Calculated properties

With N12, we obtain for selenium-site phosphorus (P_Se) in orthorhombic MgCd3S2Se2 (Amm2) (1/8 substitution) a calculated widest gap near the Fermi level of 1.125 eV and a calculated gap between filled and empty levels of 0.000 eV. Calculations on the (110) facet of rutile VO2 (P4_2/mnm) (6.4 Å thick layer) with r²SCAN yield a surface energy of 0.30 J/m2. With LDA, we obtain for molybdenum-site copper (Cu_Mo) in 2H-MoTe2 (P6_3/mmc) (1/8 substitution) (remark: doubtful) a net spin moment of the cell of 0.000 μB and a largest spin moment on one atom of 0.000 μB. With rev-vdW-DF2, we obtain for tetragonal CuSnO2 (P4mm) a volume of 15.9 Å³/atom.